formula; symmetry; functional; magnetic moment per atom [μ_B/atom]
monoclinic YNbF6; P21/m; r²SCAN; 0.00
cubic Ag2ZnIn; Fm-3m; r²SCAN+rVV10; 0.00
monoclinic LuCuO3; P21/c; r²SCAN+U; 0.00
TaNi2Te2; Pnma; r²SCAN+rVV10; 0.00